When tetragonal ordered HgTe0.5S0.5 (space group P4/mmm, #123) (in the unit cell of In2TeS) is calculated with DFT-PBE (remark: doubtful), the average DOS within approximately ±0.2 eV of the Fermi level is 0.767 states/eV per atom and the mean magnitude of the group velocity on the Fermi surface is 4.503 10⁵ m/s.

When infinite-layer SrCuO2 (space group P4/mmm) is calculated with DFT-PBE, the average DOS within approximately ±0.2 eV of the Fermi level is 0.185 states/eV per atom and the mean magnitude of the group velocity on the Fermi surface is 6.596 10⁵ m/s.

When orthorhombic Co5Re3 (space group Pmm2, #25) is calculated with DFT-PBEsol, the average DOS within approximately ±0.2 eV of the Fermi level is 1.012 states/eV per atom, the spin polarization P close to the Fermi level is -21.88 % and the maximum spin magnetic moment on a single atom is 1.311 μB.

When cubic AgMgSnZn (space group F-43m, #216) is calculated with DFT-r2SCAN, the average DOS within approximately ±0.2 eV of the Fermi level is 0.433 states/eV per atom and the mean magnitude of the group velocity on the Fermi surface is 10.88 10⁵ m/s.

We ran PW91 on hexagonal MoReSe4 (space group P-6m2, #187) (in the unit cell of MoReS4) and found that its average DOS within approximately ±0.2 eV of the Fermi level is 0.446 states/eV per atom.

When LiMg2Ag (space group Fm-3m) (+1.5% uniaxial strain along [111], other dimensions held) is calculated with DFT-PBEsol, the average DOS within approximately ±0.2 eV of the Fermi level is 0.336 states/eV per atom, the mean magnitude of the group velocity on the Fermi surface is 10.43 10⁵ m/s, the ΔE vs. the undeformed cell is 1.225 meV/atom and the uniaxial stress (tension positive) is 1.543 GPa.

We ran DFT-r2SCAN on rhombohedral GaGeOSc (space group R-3m, #166) and found that its average DOS within approximately ±0.2 eV of the Fermi level is 0.119 states/eV per atom.

When tetragonal Ge2Th3 (space group P4/mbm, #127) is calculated with DFT-r2SCAN, the average DOS within approximately ±0.2 eV of the Fermi level is 0.829 states/eV per atom.

When cubic AuGaLi2 (space group F-43m, #216) (pressurized to 15 GPa) is calculated with WC, the average DOS within approximately ±0.2 eV of the Fermi level is 0.263 states/eV per atom and the mean magnitude of the group velocity on the Fermi surface is 11.12 10⁵ m/s.

We ran PBEsol+U on SeMoO6 (space group P4/mmm) (at 7.5 GPa) and found that its average DOS within approximately ±0.2 eV of the Fermi level is 0.380 states/eV per atom.

We ran DFT-PBEsol on Ru3Co (space group Imm2) (+3% uniaxial strain along [010]) and found that its average DOS within approximately ±0.2 eV of the Fermi level is 1.149 states/eV per atom, its mean magnitude of the group velocity on the Fermi surface is 3.726 10⁵ m/s, its maximum spin magnetic moment on a single atom is 0.011 μB, its ΔE vs. the undeformed cell is 18.34 meV/atom and its uniaxial stress (tension positive) is 14.52 GPa.

When cubic ordered Zr0.5Ti0.5 (space group Pm-3m, #221) is calculated with DFT-PBEsol, the average DOS within approximately ±0.2 eV of the Fermi level is 2.188 states/eV per atom and the mean magnitude of the group velocity on the Fermi surface is 3.044 10⁵ m/s.

We ran DFT (LDA) on tetragonal CoNiSi2 (space group P4/mmm, #123) (biaxially strained by -1.2% in the (100) plane) and found that its average DOS within approximately ±0.2 eV of the Fermi level is 0.497 states/eV per atom, its ΔE vs. the undeformed cell is 1.057 meV/atom and its direction-averaged in-plane stress σip (positive for tension) is -1.214 GPa.

We ran vdW-DF-C09 on tetragonal Al2Rh (space group P4/mmm, #123) and found that its average DOS within approximately ±0.2 eV of the Fermi level is 0.418 states/eV per atom and its mean magnitude of the group velocity on the Fermi surface is 7.240 10⁵ m/s.

We ran DFT-PBEsol on TaNbRe2 (space group C2/m) and found that its average DOS within approximately ±0.2 eV of the Fermi level is 0.556 states/eV per atom and its mean magnitude of the group velocity on the Fermi surface is 6.519 10⁵ m/s.

When trigonal NbS2Te2W (space group P3m1, #156) (+1% strain along [1-100], no Poisson relaxation) is calculated with DFT-r2SCAN, the average DOS within approximately ±0.2 eV of the Fermi level is 0.608 states/eV per atom.

We ran LAK on Ge2SiC (space group Cm) and found that its average DOS within approximately ±0.2 eV of the Fermi level is 0.115 states/eV per atom.

When hexagonal Be (space group P63/mmc, #194) is calculated with RPBE, the average DOS within approximately ±0.2 eV of the Fermi level is 0.059 states/eV per atom.

When MnCoNi6 (space group Pmm2) (+2% uniaxial strain along [010]) is calculated with DFT-PBEsol, the average DOS within approximately ±0.2 eV of the Fermi level is 1.195 states/eV per atom, the spin polarization P close to the Fermi level is -56.35 %, the maximum spin magnetic moment on a single atom is 3.046 μB, the ΔE vs. the undeformed cell is 3.238 meV/atom and the uniaxial stress (tension positive) is 4.663 GPa.

We ran RPBE on rhombohedral AgMn2NiSb2 (space group R3m, #160) (in the unit cell of Mn2NiCuSb2) and found that its average DOS within approximately ±0.2 eV of the Fermi level is 0.368 states/eV per atom, its spin polarization P close to the Fermi level is -3.47 % and its maximum spin magnetic moment on a single atom is 3.903 μB.

When tetragonal Ag5MgP (space group P4/mmm, #123) is calculated with DFT-PBEsol, the average DOS within approximately ±0.2 eV of the Fermi level is 0.323 states/eV per atom.

When orthorhombic B3In2Sb5 (space group Fmm2, #42) (pressurized to 0.5 GPa) is calculated with DFT (LDA), the average DOS within approximately ±0.2 eV of the Fermi level is 0.401 states/eV per atom.

We ran DFT-PBE on tetragonal CGe4Si5 (space group I-4m2, #119) and found that its average DOS within approximately ±0.2 eV of the Fermi level is 0.069 states/eV per atom.

When AgAsCl4 (space group P-1) (on the lattice of AgSbCl4) is calculated with PBE+D3(BJ), the average DOS within approximately ±0.2 eV of the Fermi level is 0.739 states/eV per atom.

We ran BLYP on tetragonal Cu6NiPt (space group P4/mmm, #123) and found that its average DOS within approximately ±0.2 eV of the Fermi level is 0.486 states/eV per atom.

We ran DFT-r2SCAN on orthorhombic InSn (space group Cmme, #67) (pressurized to 0.5 GPa) and found that its average DOS within approximately ±0.2 eV of the Fermi level is 0.441 states/eV per atom and its mean magnitude of the group velocity on the Fermi surface is 11.08 10⁵ m/s.

We ran DFT-PBE on rhombohedral Co3GePdSi3 (space group R3, #146) and found that its average DOS within approximately ±0.2 eV of the Fermi level is 0.444 states/eV per atom.

We ran WC on tetragonal CuO (space group P42/mmc, #131) (biaxially strained by +2.4% in the (001) plane) and found that its average DOS within approximately ±0.2 eV of the Fermi level is 0.525 states/eV per atom, its mean magnitude of the group velocity on the Fermi surface is 3.170 10⁵ m/s, its ΔE vs. the undeformed cell is 6.970 meV/atom and its direction-averaged in-plane stress σip (positive for tension) is 4.394 GPa.

When orthorhombic AlB4Cr3 (space group Pmmm, #47) is calculated with DFT-PBE, the average DOS within approximately ±0.2 eV of the Fermi level is 0.495 states/eV per atom.

We ran DFT-r2SCAN on tetragonal GdIr2KSe6 (space group P4/mmm, #123) (biaxially strained by +2.4% in the (001) plane) (remark: doubtful) and found that its average DOS within approximately ±0.2 eV of the Fermi level is 0.644 states/eV per atom and its spin polarization P close to the Fermi level is 0.79 %.

We ran DFT-PBE on rhombohedral Al4AuGe2Nd (space group R-3m, #166) (biaxially strained by -1% in the (10-10) plane) (remark: doubtful) and found that its average DOS within approximately ±0.2 eV of the Fermi level is 0.606 states/eV per atom.

We ran DFT-r2SCAN on tetragonal ordered Na0.5Li0.5ScTe2 (space group P4/mmm, #123) (remark: doubtful) and found that its average DOS within approximately ±0.2 eV of the Fermi level is 0.080 states/eV per atom.